First-principles data

Q: What does r2SCAN+rVV10 + harmonic transition-state theory on rescaled r2SCAN geometries and vibrations give for I migration by the interstitial mechanism in W (space group Im-3m) (remark: not checked against measurements; the small cell strains the interstitial, raising its energy; the small cell strains the saddle, raising its energy; most of the impurity would be trapped at vacancies, so a measured diffusivity would be lower)?
A: The log10 of the diffusion coefficient in m²/s at 100 °C is -13.2, the log10 of the diffusion coefficient in m²/s at 400 °C is -10.6, the log10 of the diffusion coefficient in m²/s at 800 °C is -9.4, the effective activation energy of diffusivity, −kB d(ln D)/d(1/T), at 400 °C is 0.43 eV and the log10 D0 (D0 in m²/s, T = 400 °C) is -7.4.

Q: What does HSE06 hybrid DFT give for a silver atom occupying a zinc lattice site (Ag_Zn) in ZnTe (space group F-43m)?
A: The most positive thermodynamically stable charge state is 0.00 e and the lowest charge state that is stable is -1 e.

Task: estimate the ωB97M-V without VV10//ωB97X-D3(BJ) result for gaseous ZrCl3(StBu) (name: (tert-butanethiolato)trichlorozirconium) (remark: not checked against measurements).
Answer: static electronic polarizability (αxx + αyy + αzz)/3 23.1 Å^3

Task: estimate the PBE0-D3(BJ) on r2SCAN+rVV10 geometries result for one HCl molecule in amorphous Si36N22C28H54 (SiCN:H, [H] = 39 at.%) (remark: not checked against measurements; the glass is a bond-switching model; for the intact gas, which may also react with the glass).
Answer: insertion energy at the most favorable site (from the gas phase, negative when bound, median across 5 cells) -0.47 eV

Task: estimate the ωB97M-V without VV10//ωB97X-D3(BJ) result for gaseous [Cu(iPr-amd)]2 (name: (N,N'-diisopropylacetamidinato)copper dimer) (remark: not checked against measurements).
Answer: static electronic polarizability (αxx + αyy + αzz)/3 41.2 Å^3

Task: estimate the r2SCAN+rVV10//rev-vdW-DF2 result for H2O* + O* → 2 OH* on the Si-terminated NiSi2(111) surface (remark: the same calculation in rev-vdW-DF2 missed its lab check).
Answer: energy barrier measured from the isolated adsorbed reactants 0.03 eV

Q: What does r2SCAN with a full core hole give for an O atom (neighbours Ga at 1.86 Å (which has 4 O), Zn at 1.95 Å (4 O), In at 2.15 Å (5 O)) in a-InGaZnO (In:Ga:Zn = 1:3:6) (melt-quench model no. 1, without defects, 1 eV smearing, energy calibration from the experimental ZnO peak position) (remark: such values missed their lab check; a learned potential made the glass)?
A: The O K-edge absorption onset at a cross section of 0.25 Mb is 531.62 eV, the O K-edge XAS centroid (528–548 eV) is 538.60 eV, the X-ray absorption peak energy Ep (O K edge, 1st of 3 peaks) is 533.6 eV, the E_peak (O K-edge XAS, 2nd of 3 peaks) is 537.2 eV and the photon energy at the 3rd of 3 O K-edge absorption maxima is 543.8 eV.

Q: What does ωB97X-D3(BJ) give for gaseous CoI2⁺ (quintet, cation of: cobalt diiodide) (remark: a ground state's spin is unsure)?
A: The Co Hirshfeld charge is 0.41 e, the Hirshfeld charge on each I atom is 0.29 e, the Hirshfeld spin population on the Co atom is 2.58 and the Hirshfeld spin population on each I atom is 0.71.

Task: estimate the scalar-relativistic r2SCAN result for a neutral Cl atom interacting with a neutral K atom in vacuum (lowest electronic state found, relative to the separated-atom limit) (remark: not checked against measurements).
Answer: interatomic potential at 1 Å 86.59 eV, interatomic potential at 1.1 Å 57.09 eV, interatomic potential at 1.2 Å 38.98 eV, interatomic potential at 1.3 Å 27.72 eV, interatomic potential at 1.4 Å 19.74 eV and interatomic potential at 1.5 Å 13.41 eV

Q: What does rev-vdW-DF2 on r2SCAN+rVV10 geometries give for one Sr atom on free-standing pristine monolayer 1T-TiS2 (remark: the same calculation in r2SCAN+rVV10 missed its lab check)?
A: The Eb at the lowest-energy site, relative to the free atom (positive = bound) is 4.51 eV and the transition-state energy relative to the isolated atom, for passage through the sheet is 0.46 eV.

Task: estimate the RPBE on r2SCAN geometries result for one impact of a neutral 50 eV Ar atom on rearranged form of amorphous Si3N4 with NH2 and NH (incident along the normal, on a line that passes 1.12 Å from N 4.2 Å below the top and 0.41 Å from Si 5.2 Å below the top, slab at 0 K, at the moment of the greatest force on the projectile) (remark: not checked against measurements; one trajectory, not a mean; a learned potential made the glass).
Answer: potential energy referenced to the undisturbed surface and a distant projectile 20.92 eV

Task: estimate the rev-vdW-DF2 result for N2(ads) → 2 N(ads) on mixed-terminated (Ni/Si) NiSi(111).
Answer: nitrogen–nitrogen distance in the transition structure (bond being broken) 2.04 Å, abs(ν_imag) at the TS, rigid slab 472 cm⁻¹, net Bader charge on the adsorbate in the activated complex -2.93 e and ZPE difference between transition state and initial state -0.06 eV